First-principles data

dinickel silicide (Ni2Si) in Pnma, No. 62, Zr on the Ni site (Zr_Ni), the lowest of the inequivalent sites; RPBE on r2SCAN geometries (remark: not checked against measurements); Zr impurity formation energy, referenced to bulk Zr and bulk Ni: 0.72 eV
a-InGaO (In:Ga = 1:2), In atom (bonded to 6 O at 2.11 to 2.29 Å) (the higher in coupling of 2 such), defect-free, quenched sample 5; LAK on r2SCAN geometries (remark: such values missed their lab check, which had only other elements; a learned potential made the glass); C_Q (e²qQ/h) of ¹¹⁵In: 202 MHz
pristine (110) face of RuAl, ordered monolayer of the carboxylic acid C9H18O2 (R-COOH → RCOO* + ½ H2, R = octyl), 5.32 molecules per nm², 2 per cell; rev-vdW-DF2 (remark: r2SCAN+rVV10's magnetism here may be an artefact); number of tail bonds in the gauche conformation: 0 per cell; mean molecule–substrate bond count: 2 per molecule; adsorbate–substrate bond distance r(O–Al): 1.88 Å; mean d(O_mol–Ru_surf): 2.12 Å
nickel (Ni) in Fm-3m, No. 225, isolated 2.94 nm thick (100) slab, 17 atomic layers; DFT (PBEsol) (remark: this method missed its lab check on elements' work functions); WF: 5.05 eV
non-crystalline In–Ga–Zn oxide with [In]:[Ga]:[Zn] = 1:3:6, O atom (neighbours Ga at 1.87 Å (which has 4 O), Ga at 1.88 Å (4 O), Zn at 2.00 Å (4 O); 3.69 Å from the defect) at interstitial H (charge -1; as H on metal; nearest metals Zn at 1.7 Å, Ga at 1.9 Å, Ga at 2.8 Å, In at 2.8 Å and Zn at 2.9 Å); HSE06 ΔSCF on r2SCAN geometries (remark: not checked against measurements; a learned potential made the glass; usually not the lowest form at this charge; without the cell's charged background, about 0.2 eV higher per unit of positive charge); oxygen 1s core-level binding energy minus its mean value in the film without defects: -0.16 eV
a-InZnO (In:Zn = 2:1), In atom (neighbours O at 2.09, 2.11, 2.11, 2.16 and 2.36 Å; H at 1.98 Å; nearest metal Zn at 3.31 Å; 1.95 Å from the defect) at an O vacancy holding one H (charge +1; as H on metal; the missing O was bonded to 3 In and 1 Zn; nearest metals In at 1.9 Å, In at 2.3 Å, In at 2.3 Å, Zn at 2.7 Å and In at 3.3 Å); HSE06 ΔSCF on r2SCAN geometries (remark: not checked against measurements; a learned potential made the glass; without the cell's charged background, about 0.2 eV higher per unit of positive charge); indium 3d core-level binding energy minus its mean value in the film without defects: -0.36 eV
P substituting for Ge near the interface between GeO2 and Ge(001), 3.6 Å into the Ge from interface 1; DFT (r2SCAN) (remark: one site in one model; one charge is only metastable; the same calculation in HSE06 missed its lab check); defect level (+1/0) above E_V of germanium: 0.35 eV; defect level (+1/-1) above E_V of germanium: 0.31 eV; defect level (0/-1) above E_V of germanium: 0.27 eV
Si(110), with one H on each top Si atom, after adsorbing 2.4 HF per nm², reaction HF(g) → HF(surface, split or whole), 1.25 nm² cell; RPBE//r2SCAN+rVV10 (remark: r2SCAN+rVV10 missed its lab check on metals; a rebuilt layer, which a real surface needn't reach); incremental reaction energy, averaged from 1.6 per nm² up to this coverage: -0.60 eV
vapor-phase GeH2 insertion into a bond of SiH3N(CH3)2 producing CH3N(CH3)SiH2GeH3; r2SCAN-D4//ωB97X-D3(BJ); reaction enthalpy ΔH_r (298 K): -192.4 kJ/mol
inward diffusion of F at the Al-terminated gamma-TiAl(110) surface, indices of the four-atom cell, the most weakly bound atom of an adsorbed layer of 4.4 F atoms/nm² (3 per cell), with the others left on the surface, from its most stable site on the surface to that up to 2.15 Å deep; BEEF-vdW + harmonic transition-state theory on rescaled rev-vdW-DF2 geometries and vibrations (remark: not checked against measurements; the saddle leads to a state with another adatom moved); lg(k/s⁻¹) at 200 °C: -15.2; lg(k/s⁻¹) at 300 °C: -10.3; lg(k/s⁻¹) at 400 °C: -6.9
titanium disilicide (TiSi2) in Fddd, No. 70, Ar at a vacancy trap on the Ti sublattice, Ar next to 4 Ti and 10 Si, one Si atom moved from its own site to a site of Ti; DFT (r2SCAN); energy quantum of the softest of the three localised argon vibrations with the host held fixed: 23 meV; Ar LVM energy (middle of 3 modes, fixed host): 26 meV; highest Ar vibrational frequency ħω in the rigid-lattice approximation: 27 meV
aqueous oxidation of the Si-H bond of Si-H at a corner of a ten-atom cage cut from silicon and capped with H, as on a (111) face (a cluster model of silicon) by H2O2 with NH3, 3 further explicit waters, etchant at 1 mol/L, its parts already together, multistep oxidation; ωB97M-V/C-PCM//B3LYP-D4 (remark: this method missed its lab check; the change with temperature is unreliable; probably too high, as this functional overestimates saddles with a long O-O bond); log10 of the per-bond transition state theory rate in s⁻¹ at 80 °C with 1 M preformed etchant complex: -7.1